{"compound": "initially bare Si0.5Ge0.5(100), with buckled dimers (p(2×2)), after adsorbing 13.1 F per nm²", "system": "removal of one surface atom as GeF4(g), 1.23 nm² cell", "method": "HSE06//r²SCAN+rVV10", "remark": "not checked against measurements; a rebuilt layer, which a real surface needn't reach; an upper bound; one random arrangement of the alloy", "E_removal (easiest site found, any ligands from the surface) [eV]": 4.41}
{"compound": "ruthenium", "space_group": "P63/mmc, No. 194", "system": "Pd_Ru at the (10-11) CTB", "method": "DFT (r2SCAN)", "remark": "not checked against measurements", "segregation energy E_seg at the fault-plane site with the smaller atomic volume, negative if segregation is favourable [eV]": -0.045, "minimum segregation energy among sites near the fault, negative if attractive [eV]": -0.095}
{"compound": "IGZO", "space_group": "P2/m, No. 10", "system": "vacancy-tin pair (Va(O)–Sn(In)), with its cations ordered, on the In site with 6 O neighbours at a mean 2.19 Å and the O site with 1 Ga + 3 In neighbours at a mean 2.15 Å, net spin 0 μB at charge +3 and 1 μB at charge +2, in a metastable form at charge +2", "method": "DD-r²SCAN", "remark": "one charge is never the lowest (negative U); the pair isn't bound at some charges; such values missed their lab check", "E(q = +3, R_eq of q = +2) − E(q = +3, R_eq of q = +3) [eV]": 1.27}
{"compound": "gas-phase dissociation MoO2(NMe2) → MoO2 + NMe2", "method": "B2GP-PLYP-D3(BJ)//ωB97X-D3(BJ)", "remark": "not checked against measurements", "bond dissociation energy at 0 K [eV]": 4.01}